Calculated properties

non-crystalline Ga-Zn oxide of metal composition Ga:Zn = 1:2, Zn atom (bonded to 4 O; 2.42 Å from the defect) at interstitial H (charge -1; as a hydroxyl; nearest metals Zn at 2.4 Å, Zn at 2.4 Å, Zn at 2.7 Å, Zn at 2.9 Å and Ga at 3.3 Å); r2SCAN meta-GGA (remark: not checked against measurements; a learned potential made the glass; metals trap two of the electrons, and in HSE06 such forms are almost never as stable as charge +1; includes a lasting rearrangement of the glass; without the cell's charged background, about 0.2 eV higher per unit of positive charge; with the core hole its sign may differ); initial-state Zn 1s binding-energy shift (relative to its element's mean in the defect-free film) -0.30 eV; initial-state Zn 1s binding-energy shift (relative to the same atom without the defect) -0.23 eV
In-Ga-Zn oxide (amorphous, 10:1:1 metal atomic ratio), Zn atom (bonded to 5 O; to 4 O without the defect; 2.74 Å from the defect) at interstitial H (charge -1; as a hydroxyl; nearest metals Ga at 2.7 Å, Zn at 2.7 Å, In at 2.8 Å, In at 3.0 Å and In at 3.2 Å); r2SCAN meta-GGA (remark: not checked against measurements; a learned potential made the glass; it may ionize in a larger cell; metals trap two of the electrons, and in HSE06 such forms are almost never as stable as charge +1; includes a lasting rearrangement of the glass; without the cell's charged background, about 0.2 eV higher per unit of positive charge; with the core hole its sign may differ); initial-state Zn 1s binding-energy shift (relative to its element's mean in the defect-free film) -0.05 eV; initial-state Zn 1s binding-energy shift (relative to the same atom without the defect) -0.39 eV
In-Ga-Zn oxide (amorphous, 1:3:6 metal atomic ratio), Zn atom (bonded to 4 O; to 5 O without the defect; 3.28 Å from the defect) at interstitial H (charge +1; as a hydroxyl; nearest metals Ga at 2.4 Å, Zn at 2.6 Å, Zn at 2.6 Å, Ga at 2.8 Å and Zn at 3.1 Å); r2SCAN meta-GGA (remark: not checked against measurements; a learned potential made the glass; without the cell's charged background, about 0.2 eV higher per unit of positive charge; with the core hole its sign may differ); initial-state Zn 1s binding-energy shift (relative to its element's mean in the defect-free film) 0.38 eV; initial-state Zn 1s binding-energy shift (relative to the same atom without the defect) 0.18 eV
non-crystalline In-Zn oxide of metal composition In:Zn = 1:3, Zn atom (bonded to 3 O; to 4 O without the defect; 2.46 Å from the defect) at an O vacancy holding one H (charge +1; as H on metal; the missing O was bonded to 1 In and 3 Zn; nearest metals Zn at 1.7 Å, Zn at 2.2 Å, In at 2.2 Å, Zn at 2.5 Å and Zn at 3.2 Å); r2SCAN meta-GGA (remark: not checked against measurements; a learned potential made the glass; without the cell's charged background, about 0.2 eV higher per unit of positive charge; with the core hole its sign may differ); initial-state Zn 1s binding-energy shift (relative to its element's mean in the defect-free film) 0.88 eV; initial-state Zn 1s binding-energy shift (relative to the same atom without the defect) 0.71 eV
non-crystalline Ga-Zn oxide of metal composition Ga:Zn = 2:1, Zn atom (bonded to 4 O; to 5 O without the defect; 2.36 Å from the defect) at interstitial H (charge -1; as a hydroxyl; nearest metals Ga at 2.2 Å, Ga at 2.2 Å, Zn at 2.4 Å, Ga at 2.9 Å and Ga at 3.1 Å); r2SCAN meta-GGA (remark: not checked against measurements; a learned potential made the glass; metals trap two of the electrons; without the cell's charged background, about 0.2 eV higher per unit of positive charge; with the core hole its sign may differ); initial-state Zn 1s binding-energy shift (relative to its element's mean in the defect-free film) 0.51 eV; initial-state Zn 1s binding-energy shift (relative to the same atom without the defect) 0.31 eV
non-crystalline Ga-Zn oxide of metal composition Ga:Zn = 1:1, Zn atom (bonded to 4 O; 3.18 Å from the defect) at interstitial H (charge +1; as a hydroxyl; nearest metals Ga at 2.4 Å, Zn at 2.6 Å, Zn at 2.9 Å, Ga at 3.2 Å and Zn at 3.2 Å); r2SCAN meta-GGA (remark: not checked against measurements; a learned potential made the glass; includes a lasting rearrangement of the glass; without the cell's charged background, about 0.2 eV higher per unit of positive charge; with the core hole its sign may differ); initial-state Zn 1s binding-energy shift (relative to its element's mean in the defect-free film) 0.29 eV; initial-state Zn 1s binding-energy shift (relative to the same atom without the defect) 0.25 eV
non-crystalline Ga-Zn oxide of metal composition Ga:Zn = 1:5, Zn atom (bonded to 4 O; 3.98 Å from the defect) at an O vacancy (charge +2; the missing O was bonded to 4 Zn; nearest metals Zn at 2.1 Å, Zn at 2.4 Å, Zn at 2.6 Å, Zn at 3.0 Å and Ga at 3.2 Å); r2SCAN meta-GGA (remark: not checked against measurements; a learned potential made the glass; includes a lasting rearrangement of the glass; without the cell's charged background, about 0.2 eV higher per unit of positive charge; with the core hole its sign may differ); initial-state Zn 1s binding-energy shift (relative to its element's mean in the defect-free film) 0.14 eV; initial-state Zn 1s binding-energy shift (relative to the same atom without the defect) -0.01 eV
In-Ga-Zn oxide (amorphous, 1:2:1 metal atomic ratio), Zn atom (bonded to 4 O; 3.85 Å from the defect) at an O vacancy holding two H (charge +2; as one H on metal and a hydroxyl; the missing O was bonded to 2 In, 1 Ga and 1 Zn; nearest metals Zn at 2.0 Å, In at 2.2 Å, In at 2.3 Å, Ga at 2.5 Å and In at 3.4 Å); r2SCAN meta-GGA (remark: not checked against measurements; a learned potential made the glass; without the cell's charged background, about 0.2 eV higher per unit of positive charge; with the core hole its sign may differ); initial-state Zn 1s binding-energy shift (relative to its element's mean in the defect-free film) 0.43 eV; initial-state Zn 1s binding-energy shift (relative to the same atom without the defect) 0.01 eV
non-crystalline In-Zn oxide of metal composition In:Zn = 1:2, Zn atom (bonded to 5 O; 3.35 Å from the defect) at interstitial H (charge +1; as a hydroxyl; nearest metals Zn at 2.3 Å, In at 2.7 Å, Zn at 2.8 Å, In at 2.9 Å and Zn at 3.0 Å); r2SCAN meta-GGA (remark: not checked against measurements; a learned potential made the glass; includes a lasting rearrangement of the glass; without the cell's charged background, about 0.2 eV higher per unit of positive charge; with the core hole its sign may differ); initial-state Zn 1s binding-energy shift (relative to its element's mean in the defect-free film) -0.18 eV; initial-state Zn 1s binding-energy shift (relative to the same atom without the defect) -0.16 eV
amorphous In-Ga-Zn oxide (In:Ga:Zn = 1:1:2), Zn atom (bonded to 5 O; to 4 O without the defect; 1.85 Å from the defect) at an O vacancy (charge +2; the missing O was bonded to 2 In and 2 Zn; nearest metals Zn at 1.8 Å, In at 2.3 Å, In at 2.3 Å, Zn at 2.8 Å and Ga at 3.3 Å); r2SCAN meta-GGA (remark: not checked against measurements; a learned potential made the glass; without the cell's charged background, about 0.2 eV higher per unit of positive charge; with the core hole its sign may differ); initial-state Zn 1s binding-energy shift (relative to its element's mean in the defect-free film) 0.04 eV; initial-state Zn 1s binding-energy shift (relative to the same atom without the defect) -0.01 eV
In-Ga-Zn oxide (amorphous, 2:1:3 metal atomic ratio), Zn atom (bonded to 4 O; 3.75 Å from the defect) at an O vacancy holding two H (charge +2; as one H on metal and a hydroxyl; the missing O was bonded to 2 In and 2 Zn; nearest metals In at 2.1 Å, In at 2.2 Å, Zn at 2.6 Å, Zn at 3.1 Å and Zn at 3.2 Å); r2SCAN meta-GGA (remark: not checked against measurements; a learned potential made the glass; without the cell's charged background, about 0.2 eV higher per unit of positive charge; with the core hole its sign may differ); initial-state Zn 1s binding-energy shift (relative to its element's mean in the defect-free film) 0.11 eV; initial-state Zn 1s binding-energy shift (relative to the same atom without the defect) 0.12 eV
In-Ga-Zn oxide (amorphous, 3:1:1 metal atomic ratio), Zn atom (bonded to 3 O; to 4 O without the defect; 3.52 Å from the defect) at an O vacancy (charge +2; the missing O was bonded to 2 In and 1 Ga; nearest metals Ga at 1.8 Å, In at 2.0 Å, In at 2.5 Å, In at 3.4 Å and Zn at 3.5 Å); r2SCAN meta-GGA (remark: not checked against measurements; a learned potential made the glass; includes a lasting rearrangement of the glass; without the cell's charged background, about 0.2 eV higher per unit of positive charge; with the core hole its sign may differ); initial-state Zn 1s binding-energy shift (relative to its element's mean in the defect-free film) 0.65 eV; initial-state Zn 1s binding-energy shift (relative to the same atom without the defect) 0.32 eV
non-crystalline In-Zn oxide of metal composition In:Zn = 5:1, Zn atom (bonded to 4 O; to 5 O without the defect; 2.22 Å from the defect) at an O vacancy (charge 0; the missing O was bonded to 2 In and 1 Zn; nearest metals In at 1.2 Å, In at 2.1 Å, Zn at 2.2 Å, Zn at 3.1 Å and In at 3.4 Å); r2SCAN meta-GGA (remark: not checked against measurements; a learned potential made the glass; with the core hole its sign may differ); initial-state Zn 1s binding-energy shift (relative to its element's mean in the defect-free film) 0.84 eV; initial-state Zn 1s binding-energy shift (relative to the same atom without the defect) 1.01 eV
non-crystalline In-Zn oxide of metal composition In:Zn = 1:5, Zn atom (with a share of the trapped electrons; neighbours O at 1.94, 1.95 and 2.07 Å; nearest metal Zn at 2.42 Å; 4.34 Å from the defect) at interstitial H (charge -1; as a hydroxyl; nearest metals Zn at 2.4 Å, Zn at 2.4 Å, In at 2.6 Å, Zn at 2.7 Å and In at 2.9 Å); r2SCAN meta-GGA (remark: not checked against measurements; a learned potential made the glass; it may ionize in a larger cell; metals trap two of the electrons, and in HSE06 such forms are almost never as stable as charge +1; without the cell's charged background, about 0.2 eV higher per unit of positive charge; with the core hole its sign may differ); initial-state Zn 1s binding-energy shift (relative to its element's mean in the defect-free film) 0.58 eV; initial-state Zn 1s binding-energy shift (relative to the same atom without the defect) 0.45 eV
amorphous In-Zn oxide (In:Zn = 1:1), Zn atom (with a share of the trapped electrons; neighbours O at 1.91, 2.00 and 2.09 Å; nearest metal In at 2.51 Å; 3.61 Å from the defect) at interstitial H (charge -1; as a hydroxyl; nearest metals Zn at 2.5 Å, In at 2.6 Å, In at 2.8 Å, Zn at 2.8 Å and In at 3.5 Å); r2SCAN meta-GGA (remark: not checked against measurements; a learned potential made the glass; it may ionize in a larger cell; metals trap two of the electrons, and in HSE06 such forms are almost never as stable as charge +1; includes a lasting rearrangement of the glass; without the cell's charged background, about 0.2 eV higher per unit of positive charge; with the core hole its sign may differ); initial-state Zn 1s binding-energy shift (relative to its element's mean in the defect-free film) 0.76 eV; initial-state Zn 1s binding-energy shift (relative to the same atom without the defect) 0.78 eV
amorphous InGaZnO4 with a low mass density of 5.53 g cm⁻³, Zn atom (bonded to 4 O; 3.32 Å from the defect) at an O vacancy with one H 2.7 Å away (charge -1; as H on metal; the missing O was bonded to 1 Ga and 2 Zn; the metals nearest to the vacant site are Ga at 1.4 Å, Zn at 1.8 Å, Ga at 2.9 Å, Zn at 3.4 Å and Ga at 3.7 Å); r2SCAN meta-GGA (remark: not checked against measurements; a learned potential made the glass; metals trap two of the electrons, and in HSE06 such forms are almost never as stable as charge +1; without the cell's charged background, about 0.2 eV higher per unit of positive charge; with the core hole its sign may differ); initial-state Zn 1s binding-energy shift (relative to its element's mean in the defect-free film) 0.10 eV; initial-state Zn 1s binding-energy shift (relative to the same atom without the defect) -0.03 eV
In-Ga-Zn oxide (amorphous, 5:1:6 metal atomic ratio), Zn atom (neighbours O at 1.99, 1.99, 2.12 and 2.41 Å; H at 1.69 Å; nearest metal In at 2.97 Å; 1.69 Å from the defect) at interstitial H (charge -1; as H on metal; nearest metals Zn at 1.7 Å, Zn at 1.9 Å, In at 2.3 Å, Zn at 2.5 Å and Zn at 3.1 Å); r2SCAN meta-GGA (remark: not checked against measurements; a learned potential made the glass; usually not the lowest form at this charge; includes a lasting rearrangement of the glass; without the cell's charged background, about 0.2 eV higher per unit of positive charge; with the core hole its sign may differ); initial-state Zn 1s binding-energy shift (relative to its element's mean in the defect-free film) 0.44 eV; initial-state Zn 1s binding-energy shift (relative to the same atom without the defect) 0.47 eV
In-Ga-Zn oxide (amorphous, 1:3:2 metal atomic ratio), Zn atom (bonded to 4 O; 2.82 Å from the defect) at interstitial H (charge -1; as a hydroxyl; nearest metals Ga at 2.4 Å, Zn at 2.5 Å, In at 2.6 Å, Zn at 2.8 Å and Zn at 2.8 Å); r2SCAN meta-GGA (remark: not checked against measurements; a learned potential made the glass; metals trap two of the electrons, and in HSE06 such forms are almost never as stable as charge +1; without the cell's charged background, about 0.2 eV higher per unit of positive charge; with the core hole its sign may differ); initial-state Zn 1s binding-energy shift (relative to its element's mean in the defect-free film) 0.06 eV; initial-state Zn 1s binding-energy shift (relative to the same atom without the defect) -0.12 eV
non-crystalline In-Zn oxide of metal composition In:Zn = 2:1, Zn atom (bonded to 5 O; to 4 O without the defect; 3.44 Å from the defect) at an O vacancy holding one H (charge +1; as H on metal; the missing O was bonded to 3 In; nearest metals In at 1.7 Å, In at 2.0 Å, In at 3.3 Å, Zn at 3.5 Å and In at 3.6 Å); r2SCAN meta-GGA (remark: not checked against measurements; a learned potential made the glass; includes a lasting rearrangement of the glass; without the cell's charged background, about 0.2 eV higher per unit of positive charge; with the core hole its sign may differ); initial-state Zn 1s binding-energy shift (relative to its element's mean in the defect-free film) 0.17 eV; initial-state Zn 1s binding-energy shift (relative to the same atom without the defect) -0.46 eV
In-Ga-Zn oxide (amorphous, 5:1:3 metal atomic ratio), Zn atom (neighbours O at 1.94, 1.96 and 1.97 Å; H at 1.64 Å; nearest metal Zn at 2.89 Å; 1.64 Å from the defect) at an O vacancy holding one H (charge -1; as H on metal; the missing O was bonded to 2 In and 2 Zn; nearest metals In at 1.6 Å, In at 2.0 Å, Zn at 2.1 Å, Zn at 3.2 Å and Zn at 3.5 Å); r2SCAN meta-GGA (remark: not checked against measurements; a learned potential made the glass; metals trap two of the electrons, and in HSE06 such forms are almost never as stable as charge +1; without the cell's charged background, about 0.2 eV higher per unit of positive charge; with the core hole its sign may differ); initial-state Zn 1s binding-energy shift (relative to its element's mean in the defect-free film) 0.47 eV; initial-state Zn 1s binding-energy shift (relative to the same atom without the defect) 0.60 eV
In-Ga-Zn oxide (amorphous, 2:1:1 metal atomic ratio), Zn atom (neighbours O at 1.88, 2.05, 2.07 and 2.41 Å; H at 1.80 Å; nearest metal In at 2.83 Å; 1.8 Å from the defect) at an O vacancy holding one H (charge -1; as H on metal; the missing O was bonded to 1 Ga and 2 Zn; nearest metals Zn at 1.6 Å, Ga at 1.6 Å, Zn at 2.6 Å, Zn at 2.7 Å and Zn at 3.4 Å); r2SCAN meta-GGA (remark: not checked against measurements; a learned potential made the glass; it may ionize in a larger cell; metals trap two of the electrons, and in HSE06 such forms are almost never as stable as charge +1; without the cell's charged background, about 0.2 eV higher per unit of positive charge; with the core hole its sign may differ); initial-state Zn 1s binding-energy shift (relative to its element's mean in the defect-free film) 0.07 eV; initial-state Zn 1s binding-energy shift (relative to the same atom without the defect) 0.37 eV
In-Ga-Zn oxide (amorphous, 4:1:1 metal atomic ratio), Zn atom (bonded to 4 O; 2.95 Å from the defect) at an O vacancy with one H 3.2 Å away (charge -1; as H on metal; the missing O was bonded to 2 In, 1 Ga and 1 Zn; the metals nearest to the vacant site are Ga at 1.5 Å, In at 1.9 Å, In at 2.1 Å, Ga at 3.7 Å and In at 3.8 Å); r2SCAN meta-GGA (remark: not checked against measurements; a learned potential made the glass; it may ionize in a larger cell; metals trap two of the electrons, and in HSE06 such forms are almost never as stable as charge +1; includes a lasting rearrangement of the glass; without the cell's charged background, about 0.2 eV higher per unit of positive charge; with the core hole its sign may differ); initial-state Zn 1s binding-energy shift (relative to its element's mean in the defect-free film) -0.46 eV; initial-state Zn 1s binding-energy shift (relative to the same atom without the defect) -0.26 eV